HSE06-D3(BJ)//r2SCAN+rVV10 with a CCSD(T) cluster correction predicts that the reaction O-Cu(dmap)* + H2O → O-Cu(OH)* + Hdmap (co-reactant's ligand exchange; following O-H* + Cu(dmap)2 → O-Cu(dmap)* + Hdmap; the grafted Cu is bonded to one O and one OH of the surface; dmap = 1-dimethylamino-2-propoxo) on α-cristobalite SiO2(101) with 4.9 single silanols per nm² (1.63 nm² cell) (remark: not checked against measurements; the reference surface relaxed to a lower form) has a binding energy before reaction (negative if bound) of -0.71 eV and a reaction energy to the adsorbed product state, referenced to the separated reactants, before desorption of -0.03 eV.